Calculated properties

optB86b-vdW predicts that a Pd4Si(101) slab (P4/nbm) (thickness t = 9.1 Å) (remark: doubtful: it includes the strain energy of another functional's geometry) has a specific surface energy of 1.75 J/m2.